Al<sub>2</sub>InBSb<sub>4</sub> (space group P3m1) by TM -> DOS near E<sub>F</sub> (about ±0.2 eV) 0.132 states/eV per atom
Al<sub>2</sub>Ga<sub>3</sub>N<sub>4</sub>Sb (space group Cm) by MS1 -> DOS near E<sub>F</sub> (about ±0.2 eV) 0.147 states/eV per atom
SnInAu (space group P4/nmm) by AM05 -> DOS near E<sub>F</sub> (about ±0.2 eV) 0.370 states/eV per atom
MgRh5 (space group P-62m), on the lattice of MgCu5 by PBEsol -> DOS near E<sub>F</sub> (about ±0.2 eV) 0.892 states/eV per atom, unscreened plasma energy averaged over polarisation directions 3.498 eV, ω<sub>p</sub> (basal plane) 3.240 eV, free-carrier plasma energy in the c direction 3.966 eV, direction-averaged resistivity scaling figure of merit (ρ<sub>0λ</sub>) 14.08 10⁻¹⁶ Ω m², ρλ figure of merit for basal-plane transport 15.98 10⁻¹⁶ Ω m²